clean (100) surface of ZrN, surface N atom (bonded to 6 Zr; 2.3 Å below the surface's top heavy atom; one of 13 alike) / r²SCAN+rVV10 / smallest bond length d(N–Zr) 2.17 Å / maximum N–Zr bond length 2.32 Å